Calculated properties

We ran PBEsol at r2SCAN's lattice on a P_Si-La_Hf pair in hafnium silicate in I4₁/amd (charge -2, C1 symmetry) and found that its mean P–O distance (defect P to 3 O neighbours) is 1.578 Å.
We ran HSE06 at r2SCAN's lattice on N on O's site next to P on Si's site in ZrSiO4 in I41/amd (charge +1, Cs symmetry) and found that its mean P–O distance (defect P to 3 O neighbours) is 1.534 Å and its N–P bond length at the defect is 1.633 Å.